Ni3Sn2 [C2/m], Al_Sn defect (6-fold site), 1 in 12 by HSE06 → density of states within about 0.4 eV of the Fermi level 0.392 states/eV per atom
BaAgAlH6 [F-43m], neutral V_Ag defect, 36-atom cell by vdW-DF → density of states within about 0.4 eV of the Fermi level 0.102 states/eV per atom
PdCu8, (100) film, about 12 Å thick ({110} on the underlying cubic axes) by r2SCAN (remark: doubtful) → density of states within about 0.2 eV of the Fermi level 0.320 states/eV per atom
CoRh3As4S4 [R3] by PBEsol → volume 15 Å³ per atom
TiMo3 [Immm], (010) slab, 6.6 Å film by BEEF-vdW (remark: doubtful: it includes the strain energy of another functional's geometry) → surface energy 2.8 J/m²
Hg4SSe2Te [I-42m] by optB88-vdW → calculated gap between filled and empty levels 0.000 eV
CaSnTeO6 [P312], (11-20) slab, 10.6 Å film by HISS → calculated band gap 4.1 eV
RaSr2F6 [I4/mmm], (100) slab, 8.4 Å film by HSE06 → mean distance to the nearest neighbour 2.482 Å, distance between the film's outermost nuclei 6.592 Å, shortest distance between two atoms 2.387 Å
kotulskite (PdTe) by r2SCAN → density of states within about 0.2 eV of the Fermi level 0.517 states/eV per atom, mean Fermi velocity 5.780 10⁵ m/s
TaMo2S6 [Cm], sheet, 2 layers by r²SCAN+D3(BJ) → work function 6.0 eV
Zn2Al7 [P-31m] by MACE-MPA-0 (machine-learned potential) → shear modulus (Hill average) 20.36 GPa, Young's modulus (Hill average) 56.06 GPa, elastic constant C11 101.6 GPa, elastic constant C12 60.56 GPa, elastic constant C13 64.69 GPa, elastic constant C33 99.52 GPa
Hf5Ga2Sb [Fmmm], Sn_Sb defect, 1 in 4 by HSE06 → substitution energy 0.6 eV
Mg2Ir5ZnB2 [P4/mbm], neutral B_Mg defect, 40-atom cell, from the pure elements by PET-OMat-S (machine-learned potential) → formation energy 2.9 eV
ordered CdSe0.125Te0.875 [P3m1], P_Se defect, 1 in 4 by MACE-MPA-0 (machine-learned potential) → substitution energy 1.3 eV
ordered InSe0.75S0.25 [P2/m] by rVV10 → formation energy -0.5 eV per atom
Pd3Ni [P63/mmc], (0001) slab, 6.6 Å film by PBEsol+DMFT → largest lasting moment of a d shell in the paramagnet 0.924 μB, largest instantaneous moment of a d shell 1.047 μB